Within DFT (PBEsol), PbCd₃Se₄ (Pmmm) is found to have a volume per atom of 23.8 Å3/atom.

Within GFN1-xTB (tight binding), Al₄NPAs₂ (P4̄2m) (-1% (001) biaxial strain) is found to have a volume per atom of 18.7 Å3/atom.

Sr₄AsBiO (I4mm) was studied in PET-MAD-S 1.6 (machine-learned potential), where its volume per atom equals 29.9 Å3/atom.

NiMo (P2₁/m) was studied in DFT (r2SCAN), where its volume per atom equals 12.9 Å3/atom.

PbCd₄S₄Se (R3m) was studied in r2SCAN0+SOC, where its volume per atom equals 27.5 Å3/atom.

Within DFT (r2SCAN), ZrTaNb2Ge2 (P4mm) is found to have a volume per atom of 17.8 Å3/atom.

Within DFT-LDA, Ti₂SnTe₆ (C2/m) is found to have a volume per atom of 27.5 Å3/atom.

Hg₂SSe (P4̄m2) was studied in DFT (r2SCAN), where its volume per atom equals 27.8 Å3/atom.

Ni₃Ru₃Mo₂NbW₃ (P1̄) was studied in BEEF-vdW, where its volume per atom equals 14.4 Å3/atom.

Within DFT (r2SCAN), RuTiHf₂N₄ (P2/m) is found to have a volume per atom of 10.7 Å3/atom.

Within SOGGA, GaRhIrTi (I4̄m2) is found to have a volume per atom of 13.9 Å3/atom.

Within DFT (PBEsol), cesium silver bismuth bromide (Fm3̄m) (at 2 GPa) is found to have a volume per atom of 32.9 Å3/atom.